PBEsol + transition-state theory with r2SCAN vibrations run on ScSi (Cmcm, orthorhombic), Si on Sc's site paired with one Sc vacancy (remark: the same calculation in r2SCAN missed its lab check on diffusion in compounds; its lowest form is 2 × Sc vacancy plus Si interstitial; a lower path may exist) finished: log10 D_d ∥ b (defect diffusivity in cm²/s, T = 300 °C) = -19.2
a collision-limit estimate on ωB97M(2)//PBE0-D3(BJ) run on gas-phase reaction SeCl(NEt2) → SeCl + NEt2 (remark: not checked against measurements) finished: upper limit of log10 k∞ (k∞ in s⁻¹) at 200 °C = -7.4, upper limit of log10 k∞ (k∞ in s⁻¹) at 300 °C = -2.8, upper limit of log10 k∞ (k∞ in s⁻¹) at 400 °C = 0.4
ωB97M-V/SMD//B3LYP-D4 run on Ti–O bond cleavage by H3PO4 in the titanium silicate cluster model Ti(OH)3-OSi(OH)3 in aqueous solution, 3 further explicit waters, etchant at 1 mol/L, a path on which the metal first binds the new group (remark: this method missed its lab check; includes the metal's uptake of water; the metal may hold too few waters; forms with a further bridge, which can be much lower, were left out) finished: Gibbs free energy of the reactant complex relative to the separated reactants at 25 °C = 0.6 kJ/mol, free energy of the Ti–O bond-forming transition state TS1 relative to the isolated reactants at 25 °C = 3.0 kJ/mol, free energy of intermediate 1 (bond not yet cleaved, new ligand other than water bound to the metal) at 25 °C with respect to the separated reactants = -25.0 kJ/mol, ΔG‡(TS2, H transfer) measured from the separated reactants at 25 °C = 10.5 kJ/mol, ΔG(IM2) relative to isolated reactants (bond unbroken, new metal-bound group other than H₂O, T = 25 °C) = 4.9 kJ/mol, ΔG(separated reactants → Ti-O cleavage TS3) at 25 °C = 10.9 kJ/mol
r2SCAN+rVV10 with PBEsol's Born charges and ε∞ run on (W, N) co-doped rutile TiO2 with 1 W replacing Ti and 2 N replacing O in 8 formula units, lowest arrangement found, stress-free, space group Cm, the ideal rutile cell's axes a ≤ b, single domain at 0 K and fixed strain (remark: this method missed its lab check; the cell is polar, so this may be a frozen ferroelectric's response; undoped rutile TiO2 comes out much too soft) finished: average static dielectric constant = 206, a-axis static dielectric constant = 212, static relative permittivity along the b axis = 212, static permittivity ε_c = 192
ωB97M-V//ωB97X-D3(BJ) run on gas-phase PF3⁺ formation via e⁻ + Ru(PF3)4 → Ru(PF3)3 + PF3⁺ + 2e⁻ (remark: not checked against measurements; a ground state's spin is unsure) finished: thermochemical threshold E_th(0 K) = 13.20 eV
rev-vdW-DF2//r2SCAN+rVV10 run on amorphous Si3N4 with 4.3 NH2 and 4.3 NH per nm², reaction [C2H3O2]* + HfCp(NMe2)3 → NMe2* + [C2H3O2]Hf(C5H5)(NMe2)2 (HfCp(NMe2)3 = (cyclopentadienyl)tris(dimethylamido)hafnium) at a full inhibitor layer of acetic acid (bound by AcOH + NH2* → C2H3O2* + NH3; 4.3 per nm²), less one molecule per cell,, 1.16 nm² cell (remark: not checked against measurements; its edge-sharing tetrahedra may be unusually reactive; one patch of a glass that a learned potential made; the slab has a lower form) finished: ΔE_rxn (separated reactants → adsorbed products) = -0.72 eV
ωB97X-D3(BJ) run on gaseous Mn(OH)(CO)3, name: tricarbonyl(hydroxo)manganese finished: energy of zero-point vibrations = 1.062 eV
harmonic transition-state theory on rev-vdW-DF2 run on dissociation of adsorbed CH3O into adsorbed CH3 and an adsorbed O atom on Si-terminated MnP-type RhSi(011) (axes b < a < c) (remark: this method missed its lab check on barriers) finished: lg(k_fwd/s⁻¹) at 200 °C = -10.6, lg(k_fwd/s⁻¹) at 300 °C = -6.6, lg(k_fwd/s⁻¹) at 400 °C = -3.8, log10(k_rev/s⁻¹) at 300 °C, per site at unit coverages = -5.7
ωB97M-V/C-PCM//B3LYP-D4 run on the aqueous reaction H3PO4 + Zr(OH)3(OHf(OH)3) → P(O)(OH)2(OHf(OH)3) + Zr(OH)4, undissociated molecules at 1 mol/L in pure water, no explicit solvent (remark: checked against only a few measurements) finished: G(products) − G(reactants) at 25 °C = -11.9 kJ/mol
BEEF-vdW on rescaled rev-vdW-DF2 geometries run on outward diffusion of C at the Mo(110) surface, 1.8 C atoms/nm², from its most stable site 2.15 to 4.3 Å deep to that up to 2.15 Å deep finished: effective barrier for the overall process, ZPE not included = 1.48 eV
DFT-PBEsol run on polar orthorhombic (Pca21) ZrO2 with Y on 6.25% of the cation sites and compensating vacancies on 1.56% of the O sites, with the dopants filling adjacent cation planes in turn, normal to the polar phase's b axis, stress-free, Zr30Y2O63 cell, uniform polarization reversal with oxygen crossing the cation planes, through Pbcm (remark: not checked against measurements) finished: ferroelectric switching barrier = 137.1 meV per formula unit, end-point energy difference of the switching path (final minus initial) at fixed dopant arrangement = -0.1 meV per formula unit, P_sp (half the switching charge along c) = 66.3 μC/cm2
CCSD(T)//PBE0-D3(BJ) run on gas-phase reaction NbF4Br → NbF4 + Br (remark: not checked against measurements) finished: enthalpy of bond dissociation at 298 K = 283.0 kJ/mol